Computed values

Compound & Symmetry & Theory & Result \\
\hline
tetragonal BaGa4Sb2O12 & I4/m & r2SCAN meta-GGA & Ga–O nearest-neighbor distance 1.92 Å; Sb–O nearest-neighbor distance 1.95 Å; Ba–O nearest-neighbor distance 2.76 Å \\
orthorhombic ZrIrGe & Pnma & r2SCAN meta-GGA & Ir–Ge nearest-neighbor distance 2.50 Å; Zr–Ge nearest-neighbor distance 2.83 Å \\
monoclinic KFePt3O8 & Cm & r2SCAN meta-GGA & Fe–O nearest-neighbor distance 1.94 Å; Pt–O nearest-neighbor distance 1.97 Å; K–O nearest-neighbor distance 2.91 Å \\
monoclinic Cs3Tb2YTe6 & C2/m & r2SCAN+rVV10 & Y–Te nearest-neighbor distance 3.10 Å; Tb–Te nearest-neighbor distance 3.11 Å; Cs–Te nearest-neighbor distance 3.77 Å \\
cubic TaMn2 & Fd-3m & r2SCAN meta-GGA & first-neighbor distance r(Mn–Mn) 2.44 Å; Ta–Mn nearest-neighbor distance 2.87 Å \\
TiCoIrGa & F-43m & r2SCAN meta-GGA & Co–Ga nearest-neighbor distance 2.60 Å; Ti–Co nearest-neighbor distance 2.60 Å; Ti–Ir nearest-neighbor distance 2.60 Å \\
C14H20N2O3 & C2 & r2SCAN+rVV10 & H–O nearest-neighbor distance 0.99 Å; H–N nearest-neighbor distance 1.02 Å; C–H nearest-neighbor distance 1.08 Å; C–O nearest-neighbor distance 1.23 Å; first-neighbor distance r(C–C) 1.39 Å \\
triclinic RbPdI2Br6 & P1 & r2SCAN+rVV10 & Pd–Br nearest-neighbor distance 2.45 Å; I–Br nearest-neighbor distance 2.69 Å; Rb–Br nearest-neighbor distance 3.42 Å \\
monoclinic C9H7Br2NO2 & Cc & r2SCAN+rVV10 & H–O nearest-neighbor distance 0.98 Å; C–H nearest-neighbor distance 1.08 Å; C–N nearest-neighbor distance 1.15 Å; C–O nearest-neighbor distance 1.34 Å; first-neighbor distance r(C–C) 1.39 Å; C–Br nearest-neighbor distance 1.89 Å \\
hexagonal Ru4Ir3 & P63/m & r2SCAN meta-GGA & first-neighbor distance r(Ru–Ru) 2.65 Å; Ru–Ir nearest-neighbor distance 2.66 Å \\
orthorhombic La2Rh2Pd & Immm & r2SCAN meta-GGA & Rh–Pd nearest-neighbor distance 2.75 Å; La–Rh nearest-neighbor distance 2.82 Å \\
monoclinic Sr4PdBi2Sb2 & C2/m & r2SCAN+rVV10 & Pd–Sb nearest-neighbor distance 2.66 Å; Sr–Pd nearest-neighbor distance 3.00 Å; first-neighbor distance r(Bi–Bi) 3.19 Å \\